DFT (PBEsol) predicts that Ba4Sr3Ca2 (#12) has a θ_D from elastic constants of 125.1 K.
r2SCAN meta-GGA predicts that the (110) surface plane of HfTi2AlN (#63) (6.0 Å film) has an average DOS within approximately ±0.2 eV of the Fermi level of 1.042 states/eV per atom.